[r2SCAN molecular dynamics] BN, struck N lattice atom, hexagonal BN structure, bonded to 3 B, 192-atom cell at 0 K, at r2SCAN+rVV10's lattice, kicked about 3° off [10-10], 57° from pointing at a bonded neighbour, on a line that passes 0.1 Å from the B atom 2.9 Å ahead (remark: not checked against measurements): energy stored in the relaxed damage (after a recoil of 32.6 eV) = 10.12 eV, energy stored in the relaxed damage (after a recoil of 35.7 eV) = 9.32 eV
[HSE06 on r2SCAN geometries] cubic AlAs [F-43m, no. 216], struck As lattice atom, PKA bonded to 4 Al, 144-atom supercell, T = 0 K, recoil about 3° off [111] and 68° from the direction to a bonded neighbor, impact parameter 2.1 Å with the Al atom 4.2 Å ahead, single trajectory at a PKA energy of 14.3 eV (remark: not checked against measurements): energy stored in the relaxed damage = 5.04 eV